When gaseous GaF2(OCH3) is calculated with HSE06-D3(BJ)//r2SCAN+rVV10 (remark: only r2SCAN+rVV10 has a lab check's verdict), the dimerisation energy (per dimer, negative if bound) is -2.39 eV.
We ran HSE06-D3(BJ)//r2SCAN+rVV10 on gaseous AlFCl2 (remark: only r2SCAN+rVV10 has a lab check's verdict) and found that its dimerisation energy (per dimer, negative if bound) is -1.98 eV.
We ran rev-vdW-DF2//r2SCAN+rVV10 on gaseous InFI2 (remark: only r2SCAN+rVV10 has a lab check's verdict) and found that its dimerisation energy (per dimer, negative if bound) is -1.69 eV.